Simulation summary

crystal; case; theory; remark; result
clean Mo(110); ordered monolayer of the thiol C11H22S (R-SH → RS* + ½ H2, R = undec-10-enyl), 1-molecule cell, 4.77 molecules/nm²; r2SCAN+rVV10 on rev-vdW-DF2 geometries; "this kind of calculation missed its lab check; such changes were mostly too negative"; work function shift ΔΦ on coating -1.76 eV
clean Cu(111); ordered monolayer of the thiol C18H38S (R-SH → RS* + ½ H2, R = octadecyl), 1-molecule cell, 4.55 molecules/nm²; optB88-vdW on rev-vdW-DF2 geometries; "this kind of calculation missed its lab check; without the metal adatoms that real thiolates bind; such changes were mostly too negative; noisy by about 0.05 eV"; work function shift ΔΦ on coating -1.02 eV
clean W(110); ordered monolayer of the phosphonic acid C6H6F9O3P (R-PO(OH)2 → RPO3H* + ½ H2, R = 1H,1H,2H,2H-perfluorohexyl), 1-molecule cell, 2.36 molecules/nm²; optB88-vdW on rev-vdW-DF2 geometries; "this kind of calculation missed its lab check; such changes were mostly too negative; noisy by about 0.05 eV"; work function shift ΔΦ on coating -1.67 eV
clean (-111) surface of monoclinic ZrO2; ordered monolayer of the phosphonic acid C10H6F17O3P (R-PO(OH)2 → RPO3H* + H*, R = 1H,1H,2H,2H-perfluorodecyl, H* on a surface anion), 1-molecule cell, 2.25 molecules/nm²; rev-vdW-DF2; "this kind of calculation missed its lab check; such changes were mostly too negative; protons moved, so the layer isn't quite the equation's product"; WF shift vs. uncoated substrate (flat-band vacuum-level step) 0.17 eV
pristine Cu2O(111); ordered monolayer of the sulfonic acid C18H38O3S (R-SO3H → RSO3* + H*, R = octadecyl, H* on a surface anion), 1-molecule cell, 3.23 molecules/nm²; BEEF-vdW on rev-vdW-DF2 geometries; "this kind of calculation missed its lab check; such changes were mostly too negative; a non-stoichiometric surface may be more stable; includes a rearrangement of the surface"; WF shift vs. uncoated substrate (flat-band vacuum-level step) -0.74 eV
hydroxylated (0001) surface of α-Al2O3 with a bridging OH coverage of 15.3 per nm²; ordered monolayer of the silanetriol C18H40O3Si (O-H* + R-Si(OH)3 → O-Si(OH)2R* + H2O, R = octadecyl), 2-molecule cell, 3.41 molecules/nm²; optB88-vdW on rev-vdW-DF2 geometries; "this kind of calculation missed its lab check; such changes were mostly too negative; the silanes aren't cross-linked"; WF shift vs. uncoated substrate (flat-band vacuum-level step) 1.00 eV
Si(111), with one H on each top Si atom; ordered monolayer of the alkyne C14H26 (Si-H* + R-C≡CH → Si-CH=CHR*, R = dodecyl), 3.13 molecules per nm², 2 per cell; r2SCAN+rVV10 on rev-vdW-DF2 geometries; "this kind of calculation missed its lab check; such changes were mostly too negative"; WF shift vs. uncoated substrate (flat-band vacuum-level step) -0.88 eV
bare (101)-oriented anatase TiO2 substrate; ordered monolayer of the thiol C18H38S (R-SH → RS* + H*, R = octadecyl, H* on a surface anion), 2-molecule cell, 3.45 molecules/nm²; optB88-vdW on rev-vdW-DF2 geometries; "this kind of calculation missed its lab check; such changes were mostly too negative; protons moved, so the layer isn't quite the equation's product"; WF shift vs. uncoated substrate (flat-band vacuum-level step) -1.71 eV